Simulation summary

compound, symmetry, theory, shear modulus [GPa], Young's modulus [GPa]
VGa2Fe2O8, P2_1/m, r²SCAN+U, 72, 189
PtCaH6, F-43m, DFT (r2SCAN), 14, 37
ScZrPt6, R-3m, DFT (r2SCAN), 105, 273
cubic antiperovskite Mg3AsN, -, DFT (r2SCAN), 80, 188
CrVZr2As2, Pmc2_1, DFT (r2SCAN), 86, 213
Ta3Re2C3, I4/mmm, DFT (r2SCAN), 211.9, 529
MnF3, P6/m, r²SCAN+U+rVV10, 35, 91
CoFe7Ta3Zr, P3m1, DFT (r2SCAN), 89, 228
PbCdAs8, P-1, r²SCAN+rVV10, 16, 42
Co3B7O13I, R3c, r²SCAN+U, 99, 245
Fe5SiB2, I4/mcm, DFT-PBEsol, 106, 272
Mn3In2Ga2Al2Te12, Pmm2, r²SCAN+rVV10, 15, 37
Nb6Mn6BeGe5, P-62m, r²SCAN+rVV10, 106, 260
CuHfSi, Pnma, DFT (r2SCAN), 95, 239
LiGaO2, Pna21, DFT (r2SCAN), 50, 129
VTi2Sr3N6, P4/nmm, DFT (r2SCAN), 52, 137